[HSE06] an O vacancy near the interface of amorphous Al2O3 on amorphous In3GaZn2O8, 3.2 Å into the amorphous Al2O3 from interface 2, at a site bonded to 3 Al (remark: one site in one model; one charge is only metastable; this method missed its lab check; includes rebonding): vertical charge transition level above the VBM of amorphous In₃GaZn₂O₈ (charge 0 → +1) = 1.08 eV, E(q = +1, geometry of q = 0) − E(q = +1, relaxed geometry) = 1.70 eV, ΔQ between the relaxed geometries of charge states +1 and 0 = 9.5 amu^½ Å
[HSE06] hydrogen interstitial close to the amorphous HfO₂/amorphous In₃GaZn₂O₈ interface, host a-HfO₂, depth from interface 2: 6.2 Å, bonded neighbors: 1 O at q = +1, 3 Hf at q = -1 (remark: one site in one model; a metastable level; the H stays a proton, with its electrons on the stack's own atoms; a charge may be bound only by the small cell; this method missed its lab check; includes rebonding): vertical charge transition level above the VBM of amorphous In₃GaZn₂O₈ (charge -1 → 0) = 0.28 eV, E(q = 0, geometry of q = -1) − E(q = 0, relaxed geometry) = 1.58 eV, ΔQ between the relaxed geometries of charge states 0 and -1 = 7.9 amu^½ Å